r2SCAN+rVV10 predicts that bare Al(110) following sulfur adsorption, 1.1 × 10¹⁴ cm⁻² S added (simulation cell with a 0.90 nm² cross-section parallel to the surface) (remark: from a provisional projection) has a bond-averaged S-Al ICOHP for added S atoms with Al coordination number 2 of -6.03 eV and an average S–Al ICOBI of added S atoms coordinated to 2 Al of 0.89.